Simulation summary

Al3P2As in Pmn21, no. 31; r²SCAN+D3(BJ) (remark: doubtful: it includes the strain energy of another functional's geometry); E_f -0.7 eV/atom
rhombohedral bismuth triselenide in R-3m, no. 166, nanosheet, 1-layer; PBE+D3(BJ); E_f -0.3 eV/atom